First-principles data

Task: estimate the DFT (r2SCAN) result for InCmS3 (Pmc21, #26).
Answer: splitting between the top valence band and the next same-spin band 0.05 eV

Task: estimate the r2SCAN+rVV10 result for C32H28Cu2N4O12 (P-1, #2).
Answer: mh* (∥ layers) 19 mₑ, density-of-states mass md* for holes 8.3 mₑ, effective density of states for holes at T = 300 K 6e+20 cm⁻³, splitting between the top valence band and the next same-spin band 0.00 eV and energy spacing ΔE between the α- and β-spin valence-band tops 0.09 eV

Task: estimate the r2SCAN+rVV10 result for C5H5ClN2 (P21/c).
Answer: VB1–VB2 splitting 0.05 eV

Task: estimate the r2SCAN+rVV10 result for GeSiCl (P-3m1, #164).
Answer: CBM effective mass 0.33 mₑ

Task: estimate the DFT (r2SCAN) result for Ga (P-1, #2).
Answer: Ga-4s N(EF) per eV per Ga atom 0.079 and Ga-4p N(EF) per eV per Ga atom 0.25

Q: What does r2SCAN+rVV10 give for stannite Cu2HgSiTe4 (I-42m)?
A: The B/G is 2.39, the longitudinal elastic wave velocity (vl) is 3.69 km/s, the shear wave velocity is 1.91 km/s, the Debye-averaged speed of sound is 2.14 km/s, the ΘD is 211 K and the κph,min is 0.46 W/(m K).

Q: What does hybrid DFT (HSE06) give for K2CrU2Se6 (C2/m)?
A: The calculated band gap is 0.39 eV.

Q: What does DFT (r2SCAN) give for ScAg8Zn2 (C2/m, #12)?
A: The interband contribution to ε2 at 0.5 eV is 78, the interband contribution to ε2 at 0.75 eV is 58, the interband contribution to ε2 at 1 eV is 54, the interband contribution to ε2 at 1.25 eV is 45, the interband contribution to ε2 at 1.5 eV is 36 and the interband contribution to ε2 at 2 eV is 19.